With optB88-vdW//r2SCAN+rVV10, we obtain for the reaction O-H* + RuO4 → O-RuO3(OH)* at a full inhibitor layer of 2,2,6,6-tetramethyl-3,5-heptanedione (enol) (bound by Hthd + OH* → C11H19O2* + H2O; 1.4 per nm²) on amorphous SiO2 with 4.1 OH per nm² (1.45 nm² cell) (remark: not checked against measurements; one patch of a glass that a learned potential made; the reference layer relaxed to a lower form; the slab has a lower form) a transition-state energy relative to the separated reactants of 0.88 eV, an activation barrier from the adsorbed state of 1.42 eV, a change in transition-state energy due to the inhibitor (inhibited − uninhibited, most favorable site on each) of 0.35 eV and a reaction energy before product desorption, relative to the separated reactants of 0.49 eV.